In6P5As (space group Pmm2), Ru substituting for In (site 4 of 4), 1 in 12
functional: PET-OMat-S (machine-learned potential)
ΔE_sub: 1.68 eV

Al₃Zr₂ (110) surface (space group P4/m, No. 83), 9.4 Å film
functional: r²SCAN+D3(BJ)
E_vac − EF: 3.60 eV

Sc₄Y₃N₇ (space group I4mm, No. 107), oxygen atom occupying a nitrogen lattice site (site 7 of 7), 7.14% O
functional: rVV10
calculated E_LUMO − E_HOMO: 0.000 eV

Pd₄Pt₃CuFe (space group Fmm2, No. 42)
functional: SevenNet-0 (machine-learned potential)
shear sound speed (polycrystalline): 1.704 km/s
θD^el: 233.6 K